We ran r²SCAN on C_O defect near the interface between amorphous Al2O3 and the amorphous InGaZn4O7 beneath it (in the amorphous InGaZn4O7, 6.6 Å away from interface 1) (remark: one site in one model; the glass itself may hold the carrier; a nearby site is lower; a lower state of another sort isn't counted; includes a wider rearrangement of the stack; an unsure charge correction; the same calculation in HSE06 missed its lab check) and found that its (+6/+4) charge transition level above the a-InGaZn4O7 VBM is 0.97 eV.

We ran HISS on N on O's site near the interface of amorphous HfO2 on amorphous InGaZn4O7 (1.9 Å into the amorphous InGaZn4O7 from interface 2, at a site bonded to 1 Ga + 1 In + 2 Zn) (remark: one site in one model; one charge is only metastable; the glass itself may hold the carrier; includes a wider rearrangement of the stack; not converged with the cell's size; the same calculation in HSE06 missed its lab check) and found that its (+3/+2) charge transition level above the a-InGaZn4O7 VBM is 3.63 eV.